Simulation summary

C2H5 on F-precovered Ir(111) (11.6 F/nm²), surface cell area 1.03 nm² by RPBE//rev-vdW-DF2 (remark: the same calculation in rev-vdW-DF2 missed its lab check on clean surfaces) -> formation energy (against CH4(g) and H2(g)) 1.42 eV, change in adsorption energy from the clean surface (positive if weaker) -0.15 eV
vacant Si site near the boundary between Si3N4 and a Si(001) substrate, Si region, 3.8 Å from interface no. 1, 4 Si in the site's first coordination shell, ε_F at the Si valence band top, atoms exchanged with elemental Si by r²SCAN (remark: one site in one model; includes a wider rearrangement of the stack; not checked against measurements) -> formation energy (charge +2) 3.12 eV
CH3C(O)CHC(CH2)O adsorbed on Al/Ru-terminated RuAl(110) by rev-vdW-DF2 (remark: this method missed its lab check) -> formation energy (against CH4(g), H2O(g) and H2(g)) 3.84 eV
HCO(ads) on NiAl(100) with Al termination by RPBE//rev-vdW-DF2 (remark: the same calculation in rev-vdW-DF2 missed its lab check) -> formation energy (against CH4(g), H2O(g) and H2(g)) 0.52 eV
O interstitial in amorphous Ga-Zn-O (Ga:Zn = 1:2), where the defect of charge 0 is a peroxide species, first O coordinated to Ga at 1.86 Å and Zn at 2.09 Å, second to Zn at 1.91 and 2.12 Å, E_F at the bottom of the conduction band, with respect to 1/2 O2 by DD-PBE0 (remark: a learned potential made the glass; not checked against measurements, and a related check on crystals missed; one site in one model) -> formation energy (charge 0) 1.22 eV, formation energy (charge -2) -2.51 eV
interstitial Cl in amorphous In-Zn oxide (In:Zn = 2:1), at a site where it rests at charge -1 as a chloride ion, with Cl bonded to Zn at 2.40 Å, In at 2.62 Å, In at 2.68 Å, Fermi level at the conduction band minimum, against ½Cl2 by HISS (remark: a learned potential made the glass; not checked against measurements; one site in one model; includes a lasting rearrangement of the glass) -> formation energy (charge -1) -0.93 eV
cyclo[C(O)CCH2CHCHCHCHCH] adsorbed on Rh(100) by optB88-vdW//rev-vdW-DF2 (remark: the same calculation in rev-vdW-DF2 missed its lab check) -> formation energy (against H2O(g), CH4(g) and H2(g)) 7.43 eV
H_i near the interface of In0.5Ga0.5P grown pseudomorphically on GaAs(001), 0.4 Å into the GaAs from interface 1, bonded to 1 P at charge +1, bonded to 1 Ga at charge -1, Fermi level at the VBM of GaAs, against H2 molecules by r²SCAN (remark: one site in one model; not checked against measurements) -> formation energy (charge +1) 0.80 eV, formation energy (charge 0) 1.73 eV
Ta on Al3Ta(110), Al-terminated and precovered with 6.5 Al adatoms/nm², surface cell area 1.4 nm² by r2SCAN+rVV10//rev-vdW-DF2 (remark: the same calculation in rev-vdW-DF2 missed its lab check on clean surfaces; an adsorbed state may be short-lived) -> formation energy (against Ta(s)) 1.69 eV, change in adsorption energy from the clean surface (positive if weaker) -0.72 eV
V_O in amorphous Sn-Zn-O (Sn:Zn = 1:2 at. ratio), mean over sites, Fermi level at the conduction band minimum, against ½O2 by r²SCAN (remark: a learned potential made the glass; not checked against measurements) -> formation energy (charge +2) 2.98 eV
nickel cyclo[C(CHCH3)CHCHCHCH] species on Al-terminated Ni2Al3(10-11) by rev-vdW-DF2 (remark: this method missed its lab check) -> formation energy (against Ni(s), CH4(g) and H2(g)) 4.77 eV
Rh(C2H4) adsorbate on the RhAl(110) slab with mixed Al–Rh termination and a pre-existing Al adlayer of 11.9 atoms/nm², surface cell area 1.01 nm² by r2SCAN+rVV10//rev-vdW-DF2 (remark: the same calculation in rev-vdW-DF2 missed its lab check on clean surfaces) -> formation energy (against Rh(s), CH4(g) and H2(g)) -0.06 eV, change in adsorption energy from the clean surface (positive if weaker) -2.17 eV